| Crystal | Space group | System | Method | Result |
|---|---|---|---|---|
| CuMgOF2 | P6_3/mmc | - | r2SCAN meta-GGA | calculated bandgap energy 0.00 eV |
| Li6Cd2O2(O2)3 | R3m | - | r²SCAN+rVV10 | heat of formation -1.43 eV per atom |
| Ni2VGe | P6_3/mmc | - | linear response in PBEsol | dimensionless e-ph coupling constant 0.45 |
| Sn2VO3(BO3) | P-1 | - | r²SCAN+rVV10 | mass density 5.55 g/cm³; signed distance to the hull of all other phases (positive above) 41 meV/atom; cohesive energy 5.71 eV per atom |
| LuCo4Ge2 | P42/mnm | (211) surface | r2SCAN meta-GGA | work function 4.30 eV |
| LiMg6GaO8 | P4/mmm | - | r2SCAN meta-GGA | magnetic moment 0.00 μB per atom |
| Mn4PtAl2B4O12 | I-42m | - | r²SCAN+U | site magnetic moment (max.) 4.04 Bohr magnetons; magnetisation μ0M 0.00 T; E(lowest non-FM order) − E(FM) -40 meV per magnetic atom |
| Rb2Pt3TiI6Cl6 | P-1 | (001) face | r2SCAN meta-GGA | γ_surf 0.03 J m-2 |